compound  space group  system  functional  remark  result
GeSn3O8  Immm, orthorhombic  Cl_{O} defect (site 3 of 3), 1 in 16  r²SCAN+rVV10  -  calculated max. energy gap near EF 0.984 eV; calculated energy of the lowest unoccupied state relative to the highest occupied state 0.000 eV
GaAl7P8  Pm, monoclinic  Ge_{P} defect (site 4 of 6), 1 in 16  PBEsol  -  calculated max. energy gap near EF 1.358 eV; calculated energy of the lowest unoccupied state relative to the highest occupied state 0.000 eV
BiSb3S3Te3  -  Sn_{Sb} defect (site 2 of 3) in a sheet, 1 in 6  HSE06  doubtful  calculated max. energy gap near EF 0.502 eV; total spin magnetic moment of the cell 0.000 μB; maximum local spin moment 0.000 μB
InSc2AlN4  P-4m2, tetragonal  -  r2SCAN  -  calculated max. energy gap near EF 2.175 eV; calculated energy of the lowest unoccupied state relative to the highest occupied state 2.175 eV